Computed values

With DFT (r2SCAN), we obtain for ordered Sn0.5Ge0.5O2 (space group #14) an energy of formation of -1.8 eV per atom.

Calculations on Y2Zr6N9 (yttrium zirconium nitride) (space group #162) with DFT (r2SCAN) yield an energy of formation of -1.9 eV per atom.